Computed values

In5GaAlN7 in R3m, -1.5% uniaxial strain along [0001], other dimensions held; PET-MAD-S 1.6 (machine-learned potential); strain energy E_s 3.435 meV atom⁻¹; axial stress under uniaxial loading (tensile positive) -6.447 GPa
La4NiO8 in Cmmm, +1.5% shear strain between [010] and [001]; PET-OMAD-S (machine-learned potential); strain energy E_s -2.344 meV atom⁻¹; shear component of the stress tensor 0.701 GPa
La4SnPbO10 in P2/m, +3% uniaxial strain along [010]; PET-OMat-S (machine-learned potential); strain energy E_s 7.805 meV atom⁻¹; axial stress under uniaxial loading (tensile positive) 5.972 GPa
CoNi5 in P4/mmm, +1.5% biaxial strain in the (001) plane; MEAM (force field); strain energy E_s 3.680 meV atom⁻¹; average in-plane normal stress (+ tensile, − compressive) 3.536 GPa
cubic cesium lead chloride in Pm-3m, +1% uniaxial strain along [110]; LDA; strain energy E_s 0.171 meV atom⁻¹; axial stress under uniaxial loading (tensile positive) 0.166 GPa
strontium aluminum niobate in P4/mmm, -2% uniaxial strain along [001]; r²SCAN; strain energy E_s 4.167 meV atom⁻¹; axial stress under uniaxial loading (tensile positive) -5.516 GPa
2H-germanium carbide, -2.25% biaxial strain in the (0001) plane, other dimensions held; GFN1-xTB (tight binding); strain energy E_s 17.11 meV atom⁻¹; average in-plane normal stress (+ tensile, − compressive) -10.28 GPa
Na2ZnBr4 in Cmmm, +2% biaxial strain in the (001) plane; PBEsol; strain energy E_s 1.647 meV atom⁻¹; average in-plane normal stress (+ tensile, − compressive) 0.578 GPa
Cs4RbCuSb2 in R-3m, +1% uniaxial strain along [1-100]; PBEsol; strain energy E_s 0.079 meV atom⁻¹; axial stress under uniaxial loading (tensile positive) 0.065 GPa
Cu4Cd2SnSiS2Se6 in Cm, +1% uniaxial strain along [001]; SevenNet-l3i5 (machine-learned potential); strain energy E_s 0.372 meV atom⁻¹; axial stress under uniaxial loading (tensile positive) 0.511 GPa
ZrNbGa in I4/mmm, +1% uniaxial strain along [110]; PET-OMAD-S (machine-learned potential); strain energy E_s 1.184 meV atom⁻¹; axial stress under uniaxial loading (tensile positive) 1.996 GPa
HgZnSe2 in Cm, -1.5% uniaxial strain along [11-20]; BEEF-vdW; strain energy E_s 0.901 meV atom⁻¹; axial stress under uniaxial loading (tensile positive) -0.658 GPa
Ba6MoWO12 in R-3, -1% biaxial strain in the (10-10) plane; PET-MAD-S 1.6 (machine-learned potential); strain energy E_s 1.466 meV atom⁻¹; average in-plane normal stress (+ tensile, − compressive) -1.273 GPa
PdAu2In in P3m1, -2.25% uniaxial strain along [11-20]; r²SCAN (remark: doubtful); strain energy E_s -0.676 meV atom⁻¹
In2AlN2As in P3m1, -2% biaxial strain in the (0001) plane; r²SCAN (remark: doubtful); strain energy E_s 8.442 meV atom⁻¹
tetragonal zircon bismuth vanadate, +2.25% uniaxial strain along [001], other dimensions held; PET-OMAD-S+D3(BJ) (machine-learned potential); strain energy E_s 5.759 meV atom⁻¹; axial stress under uniaxial loading (tensile positive) 5.658 GPa
HfTiBr6 in P-31m, +3% biaxial strain in the (11-20) plane; rev-vdW-DF2 (remark: doubtful); strain energy E_s 7.343 meV atom⁻¹
Pb4Sn3Se2Te5 in R3m, -0.75% biaxial strain in the (0001) plane; PBEsol; strain energy E_s 0.763 meV atom⁻¹; average in-plane normal stress (+ tensile, − compressive) -0.520 GPa
B2 AgCd, +1.5% biaxial strain in the (001) plane; WC (remark: doubtful); strain energy E_s 0.897 meV atom⁻¹
CdHgSeTe in Pmm2, +1% biaxial strain in the (010) plane; Stillinger-Weber (force field); strain energy E_s 1.556 meV atom⁻¹; average in-plane normal stress (+ tensile, − compressive) 0.799 GPa
Mg2PdO3 in Immm, +4.5% shear strain between [100] and [010]; MACE-MPA-0 (machine-learned potential); strain energy E_s 4.496 meV atom⁻¹; shear component of the stress tensor 3.117 GPa
InGa6As3Sb4 in R3m, -2% biaxial strain in the (0001) plane; PBEsol; strain energy E_s 8.729 meV atom⁻¹; average in-plane normal stress (+ tensile, − compressive) -2.581 GPa
Fe14CoCd in Cmmm, -1.2% biaxial strain in the (001) plane; r²SCAN (remark: doubtful); strain energy E_s 4.095 meV atom⁻¹
Zr2Co2Ni in Immm, +1.6% biaxial strain in the (001) plane; EAM (force field); strain energy E_s 4.888 meV atom⁻¹; average in-plane normal stress (+ tensile, − compressive) 3.143 GPa
Y7Ir2Te2 in Imm2, +0.5% biaxial strain in the (010) plane; PET-OMAD-S (machine-learned potential); strain energy E_s 0.413 meV atom⁻¹; average in-plane normal stress (+ tensile, − compressive) 0.500 GPa
Fe2Co2Pd4As3P in Fmm2, +1.2% shear strain between [010] and [001]; PET-OMat-S (machine-learned potential); strain energy E_s 0.067 meV atom⁻¹; shear component of the stress tensor 0.216 GPa
K2NaLaF6 in I4/m, -0.75% biaxial strain in the (001) plane; r²SCAN; strain energy E_s 0.703 meV atom⁻¹; average in-plane normal stress (+ tensile, − compressive) -0.514 GPa
lead dioxide in I41/amd, +3% biaxial strain in the (100) plane; r²SCAN; strain energy E_s 16.36 meV atom⁻¹; average in-plane normal stress (+ tensile, − compressive) 5.070 GPa
Cd5HgS3TeSe2 in Cm, -2.4% biaxial strain in the (001) plane, other dimensions held; r²SCAN (remark: doubtful: two programs disagree under PBEsol); strain energy E_s 13.35 meV atom⁻¹
CoNi3Si4 in Pmc21, -1.5% biaxial strain in the (001) plane; SevenNet-l3i5 (machine-learned potential); strain energy E_s 2.755 meV atom⁻¹; average in-plane normal stress (+ tensile, − compressive) -2.413 GPa
orthorhombic dichromium boride, +1.2% biaxial strain in the (001) plane; SevenNet-l3i5 (machine-learned potential); strain energy E_s 4.475 meV atom⁻¹; average in-plane normal stress (+ tensile, − compressive) 6.217 GPa
silica in P21/c, -0.75% biaxial strain in the (100) plane; non-SCC DFTB (tight binding); strain energy E_s 0.264 meV atom⁻¹; average in-plane normal stress (+ tensile, − compressive) -0.167 GPa